First-principles data

We ran DFT-LDA on ZrSnCl6 (R-3) (remark: without LO-TO splitting) and found that its top zone-centre optical mode is 328 cm^-1.